Simulation summary

CH<sub>3</sub>CHCHN(CH<sub>3</sub>)CH<sub>3</sub>* dissociation to N(CH<sub>3</sub>)<sub>2</sub>* and CH<sub>3</sub>CHCH* on the mixed Ni/Si termination of NiSi(010) (b < a < c setting) by rev-vdW-DF2 (remark: this method missed its lab check) → forward barrier E<sub>a</sub>,fwd, referenced to the adsorbed reactant 0.76 eV, E<sub>TS</sub> relative to the gas-phase reactant -1.21 eV
the reaction RhCp(CO)2* → Rh(cyclo[CCHCHCHCH])(CO)2* + H* on Rh(100) by r²SCAN+rVV10//rev-vdW-DF2 (remark: the same calculation in rev-vdW-DF2 missed its lab check; an adsorbate's ring lies on the surface, and has nearly left its metal) → forward barrier E<sub>a</sub>,fwd, referenced to the adsorbed reactant 0.47 eV
HCO* → CH* + O* on D0₂₃-ZrAl<sub>3</sub>(110), Al-terminated by optB88-vdW//rev-vdW-DF2 (remark: the same calculation in rev-vdW-DF2 missed its lab check) → forward barrier E<sub>a</sub>,fwd, referenced to the adsorbed reactant 0.24 eV
loss of cyclo[C(CHCH<sub>3</sub>)CHCHCHCH] from adsorbed Ir(cyclo[C(CHCH<sub>3</sub>)CHCHCHCH]), leaving adsorbed Ir and adsorbed cyclo[C(CHCH<sub>3</sub>)CHCHCHCH], on iridium(111) covered beforehand with 3.9 N per nm², simulation cell of 1.03 nm² in the surface plane by rev-vdW-DF2 (remark: this method missed its lab check on clean surfaces' barriers; DFT didn't follow the whole path) → forward barrier E<sub>a</sub>,fwd, referenced to the adsorbed reactant 2.37 eV, E<sub>TS</sub> − E(separately adsorbed products) 2.01 eV, coverage-induced shift of the transition-state energy from its clean-surface value, both relative to the gas phase 1.72 eV
decomposition of adsorbed Al(N(CH<sub>3</sub>)<sub>2</sub>)2 to Al(N(CH<sub>3</sub>)<sub>2</sub>)* + N(CH<sub>3</sub>)<sub>2</sub>* on the Al-terminated NiAl(100) slab by optB88-vdW//rev-vdW-DF2 (remark: the same calculation in rev-vdW-DF2 missed its lab check) → forward barrier E<sub>a</sub>,fwd, referenced to the adsorbed reactant 0.84 eV
reaction Hf(N(CH3)2)2CpN* → Hf(N(CH3)2)2(Cp)* + N* on Hf/N-terminated HfN(100) by rev-vdW-DF2 (remark: this method missed its lab check; only an estimate, as no saddle converged) → forward barrier E<sub>a</sub>,fwd, referenced to the adsorbed reactant 2.26 eV
reaction Mo((CH<sub>3</sub>)<sub>3</sub>CN)2(N(CH<sub>3</sub>)<sub>2</sub>)2* → Mo((CH<sub>3</sub>)<sub>3</sub>CN)2(N(CH<sub>3</sub>)<sub>2</sub>)* + N(CH<sub>3</sub>)<sub>2</sub>* on Mo(321) precovered with 5.4 Si per nm², simulation cell of 1.67 nm² in the surface plane by r²SCAN+rVV10//rev-vdW-DF2 (remark: the same calculation in rev-vdW-DF2 missed its lab check on clean surfaces' barriers) → forward barrier E<sub>a</sub>,fwd, referenced to the adsorbed reactant 0.06 eV, E<sub>TS</sub> relative to the gas-phase reactant -3.28 eV, coverage-induced shift of the transition-state energy from its clean-surface value, both relative to the gas phase 1.90 eV
reaction Ru(dmpd)2* → Ru(CH3C(CH)CHC(CH2)CH3)(dmpd)* + H* on Ru(0001) precovered with 5.0 H per nm², 1.59 nm² cell, dmpd: 2,4-dimethylpentadienyl by r²SCAN+rVV10//rev-vdW-DF2 (remark: the same calculation in rev-vdW-DF2 missed its lab check on clean surfaces' barriers; the search may have missed a lower arrangement of the layer) → forward barrier E<sub>a</sub>,fwd, referenced to the adsorbed reactant 0.25 eV, coverage-induced shift of the transition-state energy from its clean-surface value, both relative to the gas phase 0.15 eV
the reaction SiH* → H* + Si* on Si/Ti-terminated Ti5Si3(0001) by RPBE//rev-vdW-DF2 (remark: the program warned about an electronic state; the barrier may be too low, as DFT didn't follow the whole path) → forward barrier E<sub>a</sub>,fwd, referenced to the adsorbed reactant 0.26 eV
reaction Co(EtCp)2* → Co(EtCp)* + (EtCp)* on Si-terminated CoSi2(111) precovered with 2.7 N(CH3)2 per nm², simulation cell of 1.49 nm² in the surface plane by r²SCAN+rVV10//rev-vdW-DF2 (remark: the same calculation in rev-vdW-DF2 missed its lab check on clean surfaces' barriers) → forward barrier E<sub>a</sub>,fwd, referenced to the adsorbed reactant 2.44 eV, E<sub>TS</sub> relative to the gas-phase reactant 0.98 eV
the reaction cyclo[CH(SiH2)CHCHCHCH]* → cyclo[CH(SiH)CHCHCHCH]* + H* on Mo/Si-terminated tetragonal MoSi2(110) by optB88-vdW//rev-vdW-DF2 (remark: the same calculation in rev-vdW-DF2 missed its lab check) → forward barrier E<sub>a</sub>,fwd, referenced to the adsorbed reactant 0.28 eV
reaction Ru(chd)(CO)3* → Ru(chd)(CO)2* + CO* on Al-terminated RuAl(100) precovered with 14.9 Al per nm², 1.61 nm² cell, chd: 1,3-cyclohexadiene by optB88-vdW//rev-vdW-DF2 (remark: the same calculation in rev-vdW-DF2 missed its lab check on clean surfaces' barriers; the surface itself rearranges; the saddle has no imaginary mode on a rigid slab; the layer is metastable) → forward barrier E<sub>a</sub>,fwd, referenced to the adsorbed reactant 0.14 eV